- Zn2Pd8P [P4/mmm], Cd substitutional on Zn, 1 in 8: HSE density of states within about 0.4 eV of the Fermi level 0.405 states/eV per atom
- TaW2S6 [Cm], N substituting for S (site 1 of 6), 1 in 30: r²SCAN+D3(BJ) (remark: doubtful: the average over energy may be far from the value at the Fermi level itself, and can even change the other way) density of states within about 0.4 eV of the Fermi level 0.287 states/eV per atom
- Nb2ZrHfN4 [P-6m2]: r²SCAN density of states within about 0.4 eV of the Fermi level 0.363 states/eV per atom
- ZrSc3O6 [P2_1/m]: TASK density of states within about 0.4 eV of the Fermi level 0.069 states/eV per atom